r2SCAN+rVV10 gives Ag4ClI3 in P3m1 a computed smallest direct gap of 1.424 eV.